When a surface O atom (bonded to H and Ga, and to Mo of the adsorbate; donating an H bond to O; 1.4 Å below the adsorbate-free surface's top heavy atom) beside the adsorbed product of the step O-MoF5* + H2O → O-MoF4(OH)* + HF (earlier: MoF6 binds at O-H and loses F as HF) on amorphous InGaZnO4 with 6.9 OH per nm² (coverage 0.86 per nm²) is calculated with r2SCAN on r2SCAN+rVV10 geometries (remark: one small patch, and a learned potential made the glass; the surface is metastable, as it has a lower form; the product may have lower forms), the Bader charge of O (ground state) is -1.19 e and the Bader charge of O (with the core hole, counting its charge) is -0.82 e.

When cyclo[CH(O)CH2CH2CHCHCH2CH2CH]* → cod* + O* on Rh(100) (cod: 1,5-cyclooctadiene) is calculated with harmonic transition-state theory on r2SCAN+rVV10//rev-vdW-DF2 (remark: the same calculation in rev-vdW-DF2 missed its lab check on barriers), the log10 of the forward rate constant in s⁻¹ (200 °C) is 3.2, the log10 of the forward rate constant in s⁻¹ (300 °C) is 5.1, the log10 of the forward rate constant in s⁻¹ (400 °C) is 6.4 and the log10 of the backward rate constant in s⁻¹ (300 °C, per site at unit coverages) is 0.8.

When hydrogen interstitial defect in amorphous In-Ga-Zn oxide of metal composition In:Ga:Zn = 4:1:1 (174-atom model no. 3) is calculated with r2SCAN + transition-state theory (remark: a learned potential made the glass; not checked against measurements), the ratio of the proton's diffusivity to the deuteron's (at 100 °C) is 1.3 and the ratio of the proton's diffusivity to the deuteron's (at 200 °C) is 1.3.

We ran ωB97X-D3(BJ) on the reactant complex (RC) of the protolysis Zr(CH3O)Cl3(g) + CH3OH(g) → Zr(CH3O)2Cl2(g) + HCl(g) (spin-zero state) and found that its H-Cl distance (bond that the reaction forms) is 2.66 Å and its H-Cl Mayer bond order (bond that the reaction forms) is 0.00.

We ran optB88-vdW on rev-vdW-DF2 geometries on an ordered monolayer of the phosphonic acid C6H7O3P (R-PO(OH)2 → RPO3H* + H*, R = phenyl, H* on a surface anion) on bare wurtzite ZnO(10-10) (3.98 molecules per nm², 2 per cell) (remark: this kind of calculation missed its lab check; such changes were mostly too negative; protons moved, so the layer isn't quite the equation's product) and found that its change in work function on coating (the step in the vacuum level, with no band bending) is -0.57 eV.

When a Zr–Cu defect pair (Zr_Hf–Cu_i) in m-HfO2 (charge -1, atom: O with 1 Cu at 2.02 Å, 2 Hf at 2.08 to 2.15 Å, 1 Zr at 2.17 Å and 1 O at 2.55 Å, 2.0 Å from the defect) is calculated with r2SCAN, the Bader charge of O (ground state) is -1.27 e and the change in the Bader charge of O (from the perfect crystal) is 0.03 e.

We ran HSE06 on r2SCAN geometries on c-SrTiO3:Si (Pm-3m) with Si_Ti on 12.5% of Ti sites, 2.1×10²¹ cm⁻³ (neutral dopants arranged periodically, fixed undoped r2SCAN cell, without spin-orbit interaction) (remark: not checked against measurements) and found that its band velocity relative to the undoped band's (corrected for the array's band folding, conduction band, at the level that one electron per dopant would reach) is 0.94, its spectral weight kept by the unfolded band (conduction band, at the level that one electron per dopant would reach) is 89 %, its share of the band on Si (conduction band, at the level that one electron per dopant would reach) is 0.2 % and its share of the band on the replaced atom before doping (conduction band, at the level that one electron per dopant would reach) is 12 %.

We ran r2SCAN with half a core hole on the O atom (of those within 4 Å) whose 1s level changes most at an O vacancy (charge +2) in amorphous indium-zinc oxide (5:1 In:Zn) (remark: such values missed their lab check; a learned potential made the glass; some sites aren't minima in HSE06; some sites include a lasting rearrangement of the glass) and found that its centroid of the O K-edge absorption (over 528 to 548 eV, with 1 eV broadening, calibrated to ZnO's measured peak, mean over the 4 sites where it's bonded to 2 In and 1 Zn) is 538.58 eV, its centroid of the O K-edge absorption (over 528 to 548 eV, with 1 eV broadening, calibrated to ZnO's measured peak, mean over the 7 sites where it's bonded to 3 In) is 538.16 eV, its centroid of the O K-edge absorption (over 528 to 548 eV, with 1 eV broadening, calibrated to ZnO's measured peak, mean over the 8 sites where it's bonded to 3 In and 1 Zn) is 538.20 eV, its centroid of the O K-edge absorption (over 528 to 548 eV, with 1 eV broadening, calibrated to ZnO's measured peak, mean over the 13 sites where it's bonded to 4 In) is 538.15 eV, its shift of the onset of the O K-edge absorption (relative to the same atom without the defect, mean over 34 sites) is -0.26 eV and its shift of the onset of the O K-edge absorption (relative to the same atom without the defect, lowest of 34 sites) is -1.14 eV.